First-principles data

Boltzmann equation in PET-MAD, on a structure that the potential relaxed and DFT didn't predicts that Ga₂HgO₄ (#227) (temperature: 300) has a directionally averaged lattice contribution to the thermal conductivity at 300 K (MLFF + BTE) of 2.87 W/(m K), a κph at 300 K along the most thermally conductive direction, from the BTE using a machine learning potential (MLP) of 2.87 W/(m K), a κL along the lowest-κ direction at 300 K (MLIP, BTE) of 2.87 W/(m K), a MLIP-based Boltzmann-transport lattice thermal conductivity anisotropy (highest/lowest direction) at 300 K of 1.00, an isotropic average of κl at 300 K in the absence of isotopic disorder (MLFF-based Boltzmann transport calculation) of 2.88 W/(m K) and an average phonon broadening relative to mode frequency at 300 K from the BTE with a machine-learning force field of 3.50 %. Boltzmann equation in PET-MAD, on a structure that the potential relaxed and DFT didn't gives CuBaAgSiTe₄ (#144) (temperature: 300) a directionally averaged lattice contribution to the thermal conductivity at 300 K (MLFF + BTE) of 0.59 W/(m K), a κph at 300 K along the most thermally conductive direction, from the BTE using a machine learning potential (MLP) of 0.59 W/(m K), a κL along the lowest-κ direction at 300 K (MLIP, BTE) of 0.58 W/(m K), a MLIP-based Boltzmann-transport lattice thermal conductivity anisotropy (highest/lowest direction) at 300 K of 1.00, an isotropic average of κl at 300 K in the absence of isotopic disorder (MLFF-based Boltzmann transport calculation) of 0.61 W/(m K) and an average phonon broadening relative to mode frequency at 300 K from the BTE with a machine-learning force field of 4.35 %. Boltzmann equation in PET-MAD, on a structure that the potential relaxed and DFT didn't gives CaTe₂ (#205) (temperature: 300) a directionally averaged lattice contribution to the thermal conductivity at 300 K (MLFF + BTE) of 0.87 W/(m K), a κph at 300 K along the most thermally conductive direction, from the BTE using a machine learning potential (MLP) of 0.87 W/(m K), a κL along the lowest-κ direction at 300 K (MLIP, BTE) of 0.87 W/(m K), a MLIP-based Boltzmann-transport lattice thermal conductivity anisotropy (highest/lowest direction) at 300 K of 1.00, an isotropic average of κl at 300 K in the absence of isotopic disorder (MLFF-based Boltzmann transport calculation) of 0.88 W/(m K) and an average phonon broadening relative to mode frequency at 300 K from the BTE with a machine-learning force field of 2.89 %. Boltzmann equation in PET-OMat, on a structure that the potential relaxed and DFT didn't predicts that NiAg₂TeO₅ (#2) (temperature: 300) has a directionally averaged lattice contribution to the thermal conductivity at 300 K (MLFF + BTE) of 8.19 W/(m K), a κph at 300 K along the most thermally conductive direction, from the BTE using a machine learning potential (MLP) of 12.69 W/(m K), a κL along the lowest-κ direction at 300 K (MLIP, BTE) of 5.51 W/(m K), a MLIP-based Boltzmann-transport lattice thermal conductivity anisotropy (highest/lowest direction) at 300 K of 2.31, an isotropic average of κl at 300 K in the absence of isotopic disorder (MLFF-based Boltzmann transport calculation) of 8.31 W/(m K) and an average phonon broadening relative to mode frequency at 300 K from the BTE with a machine-learning force field of 1.90 %.